First-principles data

Calculations on rhombohedral FeVO$_3$ (R3c) with r²SCAN yield a density of states within about 0.4 eV of the Fermi energy of 0.707 states/eV per atom, a spin polarization P close to the Fermi level of 17.68 % and a largest local spin magnetic moment μ$_{spin}$ of 3.876 μB.
Calculations on a neutral $\mathrm{V_{B}}$ center (site 3 of 4) in monoclinic WCrB$_8$ (C2/m) (30 atoms/cell) with PBE yield an average outward breathing displacement of the defect's nearest neighbours of -0.012 Å and a maximum atomic displacement in the host lattice of 0.074 Å.